Within DFT-r2SCAN, Ni$_9$Ga$_2$Te (P4/mmm) is found to have a ratio of absorption cross-section to particle volume for a small sphere suspended in water at wavelengths of 400 to 700 nm of 18 μm²/μm³ and a ratio of absorption cross-section to particle volume for a small sphere suspended in water at wavelengths of 700 to 1350 nm of 3.0 μm²/μm³. Within DFT-r2SCAN, VMo$_3$ (Fm$\bar{3}$m) is found to have a ratio of absorption cross-section to particle volume for a small sphere suspended in water at wavelengths of 400 to 700 nm of 9.7 μm²/μm³ and a ratio of absorption cross-section to particle volume for a small sphere suspended in water at wavelengths of 700 to 1350 nm of 3.7 μm²/μm³. Within DFT-r2SCAN, YPt4Zn8 (I4/mmm) is found to have a ratio of absorption cross-section to particle volume for a small sphere suspended in water at wavelengths of 400 to 700 nm of 27 μm²/μm³ and a ratio of absorption cross-section to particle volume for a small sphere suspended in water at wavelengths of 700 to 1350 nm of 3.9 μm²/μm³. Sr$_2$Rh$_3$PdSn$_4$ (P$\bar{4}$m2) was studied in DFT-r2SCAN, where its ratio of absorption cross-section to particle volume for a small sphere suspended in water at wavelengths of 400 to 700 nm equals 32 μm²/μm³ and its ratio of absorption cross-section to particle volume for a small sphere suspended in water at wavelengths of 700 to 1350 nm equals 5.9 μm²/μm³. Within DFT-r2SCAN, MgAg2ZnGa (P3m1) is found to have a ratio of absorption cross-section to particle volume for a small sphere suspended in water at wavelengths of 400 to 700 nm of 11 μm²/μm³ and a ratio of absorption cross-section to particle volume for a small sphere suspended in water at wavelengths of 700 to 1350 nm of 7.0 μm²/μm³. Cu$_2$BS$_3$ (Cmc2$_1$) was studied in DFT-r2SCAN, where its ratio of absorption cross-section to particle volume for a small sphere suspended in water at wavelengths of 400 to 700 nm equals 3.7 μm²/μm³ and its ratio of absorption cross-section to particle volume for a small sphere suspended in water at wavelengths of 700 to 1350 nm equals 23 μm²/μm³. PdAu$_6$ (P4/mmm) was studied in DFT-r2SCAN, where its ratio of absorption cross-section to particle volume for a small sphere suspended in water at wavelengths of 400 to 700 nm equals 21 μm²/μm³ and its ratio of absorption cross-section to particle volume for a small sphere suspended in water at wavelengths of 700 to 1350 nm equals 5.7 μm²/μm³. Ba$_2$CuAl$_4$Si$_3$ (P$\bar{4}$m2) was studied in DFT-r2SCAN, where its ratio of absorption cross-section to particle volume for a small sphere suspended in water at wavelengths of 400 to 700 nm equals 13 μm²/μm³ and its ratio of absorption cross-section to particle volume for a small sphere suspended in water at wavelengths of 700 to 1350 nm equals 5.2 μm²/μm³.